Calculations on the Sn-N bond-breaking reaction in wet etching of an oxidized tin nitride surface (modeled as the cluster Sn(OH)3-NHSn(OH)3) by aqueous HF (with 3 extra explicit water molecules and 1 M etchant, route where the new group first attaches to the metal) with PBE0-D3(BJ)/SMD//B3LYP-D4 (remark: this method missed its lab check; includes the metal's uptake of water; the metal may hold too few waters; forms with a further bridge, which can be much lower, were left out) yield a Gibbs free energy of the intermediate (bond intact, new non-water ligand on the metal) relative to the separated reactants at 25 °C of -114.3 kJ/mol, a relative Gibbs energy of TS2 (Sn-N cleavage and H transfer, 25 °C, separated reactants = 0) of -46.4 kJ/mol and a relative free energy of the product complex (PC) at 25 °C, with the sum of the isolated reactants set to zero of -122.4 kJ/mol.
With PBE0-D3(BJ)/SMD//B3LYP-D4, we obtain for NH3 attack on a Ga(OH)2(H2O)-NHGa(OH)2(H2O) cluster representing GaN with Ga–N bond rupture in aqueous medium (with 3 extra explicit water molecules and 1 M etchant, route where the new group first attaches to the metal) (remark: this method missed its lab check; includes the metal's uptake of water; the metal may hold too few waters; forms with a further bridge, which can be much lower, were left out) a Gibbs free energy of the intermediate (bond intact, new non-water ligand on the metal) relative to the separated reactants at 25 °C of -19.1 kJ/mol.